Calculated properties

Within r²SCAN, CoNiCu (space group P3m1) is found to have a density of 9.141 g/cm³, a mean distance to the nearest neighbour of 2.463 Å, a lattice constant a of 2.478 Å, a lattice constant c of 6.188 Å and a shortest distance from Ni to another atom of 2.456 Å.

Cd3Y2O6 (space group R3m, no. 160) was studied in r²SCAN, where its density equals 5.748 g/cm³, its mean distance to the nearest neighbour equals 2.200 Å, its lattice constant a equals 3.666 Å, its lattice constant c equals 45.51 Å and its mean distance from the Cd site to its 4 nearest neighbours equals 2.218 Å.

Nb6MoNi5 (space group Immm) was studied in r²SCAN, where its density equals 8.878 g/cm³, its mean distance to the nearest neighbour equals 2.585 Å, its lattice constant a equals 4.345 Å, its lattice constant b equals 6.019 Å, its lattice constant c equals 13.54 Å and its mean distance from the Ni site to its 8 nearest neighbours equals 2.676 Å.

Mo2FePt9 (space group P4/mmm, no. 123) was studied in r²SCAN, where its density equals 18.30 g/cm³, its mean distance to the nearest neighbour equals 2.762 Å, its lattice constant a equals 3.922 Å, its lattice constant c equals 11.82 Å and its mean distance from the Mo site to its 12 nearest neighbours equals 2.780 Å.

BaMgNH (space group P6_3mc, no. 186) was studied in r²SCAN, where its density equals 4.170 g/cm³, its mean distance to the nearest neighbour equals 2.168 Å, its lattice constant a equals 3.664 Å, its lattice constant c equals 12.10 Å and its mean distance from the Mg site to its 5 nearest neighbours equals 2.390 Å.

MgSnSe2 (space group P-6m2, no. 187) was studied in PBEsol, where its density equals 4.340 g/cm³, its mean distance to the nearest neighbour equals 2.776 Å, its lattice constant a equals 4.808 Å, its lattice constant c equals 5.752 Å and its mean distance from the Sn site to its 5 nearest neighbours equals 2.816 Å.

Within r²SCAN, Hf6GeAs2 (space group P-62m) (P-62m order with 42% unlike pairs) is found to have a density of 12.51 g/cm³, a mean distance to the nearest neighbour of 2.751 Å, a lattice constant a of 7.231 Å and a lattice constant c of 7.583 Å.

Within r²SCAN, La2Sc4P2S (space group Cm) is found to have a density of 4.383 g/cm³, a mean distance to the nearest neighbour of 2.687 Å, a lattice constant a of 12.47 Å, a lattice constant b of 3.795 Å, a lattice constant c of 8.841 Å and a β of the conventional cell of 92.29 °.